First-principles data

HSE06-D3(BJ)//r2SCAN+rVV10 run on NiCl2(10-14) surface, reaction Ni* + 2 Cl* + 2 Htfac(g) → Ni vacancy + Ni(tfac)2(g) + 2 HCl(g) (tfac = trifluoroacetylacetonate) at a top Ni atom (originally bonded to 5 Cl), 1.44 nm² surface cell (remark: r2SCAN+rVV10 missed its lab check on which materials etch; another spin state is close in energy) finished: overall reaction energy, normalised to the number of atoms removed = 2.94 eV
RPBE//r2SCAN+rVV10 run on am-Al2O3 with 7.2 F per nm² of surface, reaction Al* + 3 F* + HBr(g) → Al vacancy + AlF2Br(g) + HF(g) at a top Al atom (originally bonded to 2 O and 2 F), 1.11 nm² surface cell (remark: r2SCAN+rVV10 missed its lab check on which materials etch; one patch of a glass that a learned potential made; the surface is metastable, as it has a lower form) finished: overall reaction energy, normalised to the number of atoms removed = 1.94 eV
HSE06-D3(BJ)//r2SCAN+rVV10 run on fluorinated wurtzite ZnO(10-10) with 11.9 F/nm², reaction Zn* + 2 F* + CH3CN(g) → Zn vacancy + ZnF2(CH3CN)(g) at a top Zn atom (originally bonded to 4 F and 1 O), 1.34 nm² surface cell (remark: not checked against measurements; the surface is metastable, as it has a lower form) finished: overall reaction energy, normalised to the number of atoms removed = 1.95 eV
HSE06-D3(BJ)//r2SCAN+rVV10 run on YF3(010) surface, reaction Y* + 3 F* + 3 SiH4(g) → Y vacancy + YH3(g) + 3 SiH3F(g) at a top Y atom (originally bonded to 8 F), 1.66 nm² surface cell (remark: r2SCAN+rVV10 missed its lab check on which materials etch) finished: overall reaction energy, normalised to the number of atoms removed = 9.93 eV
r2SCAN+rVV10 run on bulk AlF3 (R-3c), etch reaction AlF3(s) + CH4(g) → AlF2(CH3)(g) + HF(g) finished: overall reaction energy, normalised to the number of atoms removed = 5.20 eV
rev-vdW-DF2//r2SCAN+rVV10 run on am-HfO2 with 6.7 F per nm² of surface, reaction Hf* + 4 F* + 2 H(Me2amd)(g) → Hf vacancy + HfF2(Me2amd)2(g) + 2 HF(g) (Me2amd = N,N'-dimethylacetamidinate) at a top Hf atom (originally bonded to 5 F and 1 O), 1.19 nm² surface cell (remark: r2SCAN+rVV10 missed its lab check on which materials etch; one patch of a glass that a learned potential made; the surface is metastable, as it has a lower form) finished: overall reaction energy, normalised to the number of atoms removed = 4.12 eV
RPBE//r2SCAN+rVV10 run on crystalline SnF4 (I4/mmm), etch reaction SnF4(s) + PMe3(g) → SnF4(PMe3)(g) (remark: only r2SCAN+rVV10 has a lab check's verdict) finished: overall reaction energy, normalised to the number of atoms removed = -0.78 eV
ωB97M-V//r2SCAN+rVV10 run on MgF2(110) surface, reaction Mg* + 2 F* + HCl(g) → Mg vacancy + MgFCl(g) + HF(g) at a top Mg atom (originally bonded to 5 F), 1.58 nm² surface cell (remark: r2SCAN+rVV10 missed its lab check on which materials etch) finished: overall reaction energy, normalised to the number of atoms removed = 5.74 eV
HSE06-D3(BJ)//r2SCAN+rVV10 run on glassy HfOF2, reaction Hf* + 4 F* + HCl(g) → Hf vacancy + HfF3Cl(g) + HF(g) at a top Hf atom (originally bonded to 6 F), 1.39 nm² surface cell (remark: r2SCAN+rVV10 missed its lab check on which materials etch; one site of one small amorphous model) finished: overall reaction energy, normalised to the number of atoms removed = 2.67 eV
r2SCAN+rVV10 run on bulk ScF3 (Pm-3m), etch reaction ScF3(s) + HI(g) → ScF2I(g) + HF(g) finished: overall reaction energy, normalised to the number of atoms removed = 3.92 eV
RPBE//r2SCAN+rVV10 run on (10-14) surface of CoCl2 with one extra CoCl2 unit, reaction Co* + 2 Cl* + 2 pyridine(g) → CoCl2(py)2(g) (py = pyridine) at the added Co atom (originally bonded to 4 Cl), 1.49 nm² surface cell (remark: not checked against measurements; its electronic state is in doubt) finished: overall reaction energy, normalised to the number of atoms removed = -1.39 eV
r2SCAN+rVV10 run on crystalline SrF2 (Fm-3m), etch reaction SrF2(s) + CH3OH(g) → SrF(OCH3)(g) + HF(g) finished: overall reaction energy, normalised to the number of atoms removed = 5.35 eV
RPBE//r2SCAN+rVV10 run on glassy HfF4, reaction Hf* + 4 F* + 2 SiCl4(g) → Hf vacancy + HfF2Cl2(g) + 2 SiFCl3(g) at a top Hf atom (originally bonded to 6 F), 1.39 nm² surface cell (remark: r2SCAN+rVV10 missed its lab check on which materials etch; one site of one small amorphous model) finished: overall reaction energy, normalised to the number of atoms removed = 0.22 eV
rev-vdW-DF2//r2SCAN+rVV10 run on LiF(100) surface, reaction Li* + F* + Hacac(g) → Li vacancy + Li(acac)(g) + HF(g) at a top Li atom (originally bonded to 5 F), 1.18 nm² surface cell (remark: r2SCAN+rVV10 missed its lab check on which materials etch) finished: overall reaction energy, normalised to the number of atoms removed = 3.17 eV
r2SCAN+rVV10 run on fluorinated bixbyite In2O3(111), F areal density 3.4 × 10¹⁴ cm⁻², reaction In* + 3 F* + 3 Hacac(g) → In vacancy + In(acac)3(g) + 3 HF(g) at a top In atom (originally bonded to 3 O and 3 F), 1.78 nm² surface cell (remark: this method missed its lab check on which materials etch) finished: overall reaction energy, normalised to the number of atoms removed = 4.96 eV
ωB97M-V//r2SCAN+rVV10 run on crystalline LaF3 (P-3c1), etch reaction LaF3(s) + THF(g) → LaF3(THF)(g) (remark: only r2SCAN+rVV10 has a lab check's verdict) finished: overall reaction energy, normalised to the number of atoms removed = 3.66 eV